Simulation summary

Formula; Case; Theory; Remark; Quadrupole coupling C_Q of ²H [MHz]; Field-gradient asymmetry η
amorphous InGaZnO₄ with a low mass density of 5.24 g cm⁻³; "H atom (of a hydroxyl; nearest O at 0.974 and 1.95 Å; its O has In at 2.12 Å (which has 6 O), In at 2.22 Å (5 O)) at interstitial H (charge -1; as a hydroxyl; nearest metals In at 2.4 Å, In at 2.5 Å, Zn at 2.6 Å, Zn at 2.8 Å and Ga at 3.1 Å)"; LAK on r2SCAN geometries; "such values missed their lab check, which had only other elements; a learned potential made the glass; metals trap two of the electrons, and in HSE06 such forms are almost never as stable as charge +1; includes a lasting rearrangement of the glass"; 0.269; 0.09